Computed values

formula  case  method  remark  result
(111) surface of non-polar orthorhombic (Pbcn) ZrO2  with water at a chemical potential of -1.0 eV from a free molecule's energy at 0 K, lowest termination found  r²SCAN+rVV10  not checked against measurements; the Pbcn crystal isn't quite a minimum  water coverage 4.1 H2O per nm²
slab model of the tetragonal Hf0.5Zr0.5O2 (100) surface (P42/nmc, free-standing, 8 cation layers)  bare slab biaxially strained by -3%, Hf and Zr on alternating cation planes, indices based on a 3.6 × 3.6 × 5.2 Å unit cell  r²SCAN+rVV10  not checked against measurements; the film left that phase as it relaxed, and what it became depends on the search; the k-mesh can miss a band edge  ionization energy (IE) on the side with the higher vacuum energy 6.38 eV; ionisation energy on the lower-vacuum-level side 6.19 eV; electron affinity of the surface with the higher vacuum level 2.89 eV; depth of the conduction band minimum below the lower of the two surface vacuum levels 2.70 eV; calculated bandgap (counting any surface states) 3.48 eV
NH2⁺ + SnF2(NH2) + 2e⁻ fragmentation channel of gas-phase SnF2(NH2)2 under electron impact  -  B2GP-PLYP-D3(BJ)//ωB97X-D3(BJ)  not checked against measurements  thermodynamic threshold (T = 0 K) 14.13 eV
the aqueous reaction HCl + SiH(SiH3)3 → SiHCl(SiH3)2 + SiH4  undissociated molecules at 1 mol/L in pure water, no explicit solvent  r²SCAN-D4/SMD//B3LYP-D4  checked against only a few measurements  Gibbs free energy of reaction at 25 °C -67.9 kJ mol⁻¹
InGaZnO4 with an amorphous structure  O atom (bonded to 1 In, 1 Ga and 2 Zn; to 1 In, 1 Ga and 1 Zn without the defect; 3.70 Å from the defect) at an O vacancy holding one H (charge +1; as H on metal; the missing O was bonded to 1 In, 1 Ga and 1 Zn; nearest metals In at 1.9 Å, Ga at 2.3 Å, Zn at 2.4 Å, In at 2.8 Å and In at 3.4 Å)  r²SCAN  not checked against measurements; a learned potential made the glass; without the cell's charged background, about 0.2 eV higher per unit of positive charge; with the core hole its sign may differ  initial-state O 1s core-level shift (CLS) from the mean O binding energy in the defect-free film 0.16 eV; initial-state O 1s core-level shift (CLS) from the same atom's binding energy in the pristine structure -0.11 eV
bcc W(110) / 4 atomic planes of bcc Ta(110) / fcc Cu(111) junction  stack listed bottom to top, 7:7:9 surface unit cells, maximum strain 3.8%, twist between close-packed rows of successive crystals 0° then 6°  r²SCAN  this method missed its lab check; an idealized interface  work of adhesion (between the lower W and the Ta) 6.39 J/m²; adhesion energy of the Ta/upper Cu interface 3.63 J/m^2
initially bare β-Si3N4(10-10), after replacing 2.3 N per nm² by 3 Cl each  1.32 nm² cell  r²SCAN+rVV10  a rebuilt layer, which a real surface needn't reach  modification-induced vacuum level shift, measured against the potential deep inside the slab 0.14 eV
MeSO3H adsorbed on bare TiN(100)  adsorbed without dissociation, 0.86/nm²  r²SCAN+rVV10  this method missed its lab check; at best metastable, as a reacted form is lower in r2SCAN+rVV10  adsorbate binding energy E_b (more negative = stronger binding) -0.97 eV
Mo_i in a-SiBCN:H (8% H)  mean over the most stable site of each cell  r²SCAN  not checked against measurements; the glass is a bond-switching model; the guest binds to a flaw of the glass in some cells  ε(1+/0) − E_v 0.65 eV
MoO2Br2 adsorbed on Mo(110) with an O precoverage of 10.7 nm⁻²  periodic surface cell of 1.12 square nanometres  RPBE//rev-vdW-DF2  the same calculation in rev-vdW-DF2 missed its lab check on clean surfaces; the layer rearranges into a higher form than its reference, and a lower one may exist; it may split as it lands; the layer has a lower arrangement that the search missed  adsorption energy ΔE_ads (exothermic negative) -0.83 eV; change in adsorbate binding energy from the clean surface (positive = weakened, negative = strengthened) 2.47 eV
aqueous cleavage of the Si-O bond of Si(C3H7)(OH)2-OSiH3 (a cluster model of a low-k film or a silane's monolayer) by water  alternative associative route rather than the lowest found, in neat water with 3 additional explicit waters  r²SCAN-D4/SMD//B3LYP-D4  this method missed its lab check  Gibbs free energy barrier at 25 °C (largest rise from the reactants or any preceding minimum) 100.1 kJ mol⁻¹
Cr diffusion along the Σ7 (321)[-111] symmetric tilt grain boundary in fcc Au  -  GGA-PBEsol  the same calculation in r2SCAN missed its lab check  Cr_Au–V_Au pair migration barrier along [-111] 0.66 eV
product complex of the gas-phase silylation Cu(iPr-amd) + SiH4 → Cu(SiH3) + HiPr-amd  singlet; HiPr-amd: N,N'-diisopropylacetamidine, iPr-amd: N,N'-diisopropylacetamidinate  ωB97X-D3(BJ)  -  distance between the Cu and N atoms whose bond is broken in the reaction 1.98 Å; bond order (Mayer) of the Cu–N bond broken on going from reactants to products 0.48; distance between the H and Si atoms whose bond is broken in the reaction 6.13 Å; bond order (Mayer) of the H–Si bond broken on going from reactants to products 0.00; d(Cu–Si) for the bond formed by the reaction 2.27 Å; Mayer bond order (MBO) of the Cu–Si bond created during the reaction 0.98
the reaction Ni(CH3CH(CH2)CH3)Cl* + H* → NiCl* + CH3CH(CH3)CH3* on Al/Ni-terminated NiAl(110)  -  optB88-vdW//rev-vdW-DF2  this method puts whole depositions too far uphill  reaction energy at infinite separation of the adsorbed species -0.35 eV
gas-phase protolysis Ru(EtCp)(dmpd) + CH3OH → Ru(CH3O)(EtCp) + Hdmpd  Hdmpd: 2,4-dimethyl-1,3-pentadiene, dmpd: 2,4-dimethylpentadienyl  ωB97X-D3(BJ)  -  Δ‡S at 298 K and 1 bar (singlet PES, referenced to separated reactants) -176.2 J/(mol K); zero-point energy correction to the activation enthalpy from separated reactants (singlet pathway) -8.8 kJ mol⁻¹
the aqueous cleavage of the Si-O bond of SiF3-OSO2OH (a cluster model of SiO2 in sulfuric acid) by F⁻  3 further explicit waters, etchant at 1 mol/L, associative path  ωB97M-V/SMD//B3LYP-D4  this method missed its lab check  electronic complexation energy (reactant complex minus separated reactants) -144.3 kJ mol⁻¹; E_elec rel. to isolated reactants (TS1, Si-F formation/H transfer) -142.6 kJ mol⁻¹; ΔE_elec of the first intermediate (adduct) vs. separated reactants -204.8 kJ mol⁻¹; electronic energy of the second transition state relative to the separated reactants (Si-O forms and H transfer) -189.0 kJ/mol; E_elec rel. to isolated reactants (2nd intermediate, adduct) -215.2 kJ mol⁻¹; ΔE_el for separated reactants → TS3 (2 H transferred) -190.6 kJ mol⁻¹